Computed values

Crystal & System & Theory & Remark & Binding energy to the surface (negative if bound) [eV] \\
\hline
Sb(OEt)3 adsorbed on α-cristobalite SiO2(101) with 4.9 single silanols per nm² & coverage 0.61 per nm², intact & rev-vdW-DF2//r2SCAN+rVV10 & the same calculation in r2SCAN+rVV10 missed its lab check & -1.18 \\